Calculated properties

Compound	Symmetry	System	Functional	Result
Ag3Cu2	R-3m	neutral Cu vacancy, 35-atom cell	LDA	electronic density of states near the Fermi level (within about 0.4 eV) 0.290 states/eV per atom
tetragonal scheelite bismuth vanadate	I41/a, #88	antimony dopant on a vanadium site (Sb_V), 1-in-4 replacement	HSE06	calculated widest DOS gap near the Fermi level EF 3.429 eV; calculated energy gap between occupied and unoccupied states 3.429 eV